crystal	case	functional	remark	result
V_O in a-In-Ga-Zn-O (In:Ga:Zn = 2:1:2)	independent structural model 3 with 161 atoms	HISS + transition-state theory with r²SCAN prefactors	a learned potential made the glass; not checked against measurements	activation energy Ea for diffusion of the defect with charge +2 between 100 and 400 °C 1.60 eV; log10 of the diffusion pre-exponential factor D0 in cm²/s, charge state +2, 100 to 400 °C -0.9
V_O in a-In-Ga-Zn-O (In:Ga:Zn = 3:1:1)	independent structural model 7 with 168 atoms	HSE06 (relaxed in HSE06) + transition-state theory with r²SCAN prefactors	a learned potential made the glass; not checked against measurements; corrected for the glass's own relaxation	activation energy Ea for diffusion of the defect with charge +2 between 100 and 400 °C 0.77 eV; log10 of the diffusion pre-exponential factor D0 in cm²/s, charge state +2, 100 to 400 °C -2.0
V_O in a-In-Ga-Zn-O (In:Ga:Zn = 2:1:3)	independent structural model 3 with 162 atoms	r²SCAN + transition-state theory	a learned potential made the glass; not checked against measurements; a lower path may be missing	activation energy Ea for diffusion of the defect with charge +2 between 100 and 400 °C 1.32 eV; log10 of the diffusion pre-exponential factor D0 in cm²/s, charge state +2, 100 to 400 °C -1.0
V_O in a-In-Ga-Zn-O (In:Ga:Zn = 3:1:2)	independent structural model 3 with 168 atoms	r²SCAN + transition-state theory	a learned potential made the glass; not checked against measurements; corrected for the glass's own relaxation	activation energy Ea for diffusion of the defect with charge +2 between 100 and 400 °C 1.28 eV; log10 of the diffusion pre-exponential factor D0 in cm²/s, charge state +2, 100 to 400 °C -1.4
oxygen vacancy in low-density amorphous InGaZnO4 (5.24 g/cm³)	independent structural model 6 with 168 atoms	DD-PBE0 + transition-state theory with r²SCAN prefactors	a learned potential made the glass; not checked against measurements; corrected for the glass's own relaxation	activation energy Ea for diffusion of the defect with charge +2 between 100 and 400 °C 1.89 eV; log10 of the diffusion pre-exponential factor D0 in cm²/s, charge state +2, 100 to 400 °C 0.3
H interstitial in 3:2:1 (In:Ga:Zn) amorphous In-Ga-Zn oxide	mean over samples	HSE06 (relaxed in HSE06) + transition-state theory with r²SCAN prefactors	a learned potential made the glass; the activation energy is too high, to judge by measurements	activation energy Ea for diffusion of the defect with charge +1 between 100 and 400 °C 1.18 eV
H interstitial in 1:3:2 (In:Ga:Zn) amorphous In-Ga-Zn oxide	independent structural model 1 with 168 atoms	HISS + transition-state theory with r²SCAN prefactors	a learned potential made the glass; the activation energy is too high, to judge by measurements; the highest saddle's energy is only estimated	activation energy Ea for diffusion of the defect with charge +1 between 100 and 400 °C 1.46 eV; log10 of the diffusion pre-exponential factor D0 in cm²/s, charge state +1, 100 to 400 °C -1.0
H at an interstitial site in amorphous In-Ga oxide (In:Ga = 1:1 at. ratio)	independent structural model 1 with 180 atoms	HSE06 + transition-state theory with r²SCAN prefactors	a learned potential made the glass; the activation energy is too high, to judge by measurements	activation energy Ea for diffusion of the defect with charge +1 between 100 and 400 °C 1.40 eV; log10 of the diffusion pre-exponential factor D0 in cm²/s, charge state +1, 100 to 400 °C -1.4